Calculated properties

Within DD-RSH-CAM, Ti2Ge3C5 (space group R3m) (lattice fixed to that of Ti2Si3C5) is found to have a computed smallest direct gap of 2.339 eV.
GaLaSe2 (space group P21) was studied in HSE, where its energy of formation equals -1.5 eV/atom.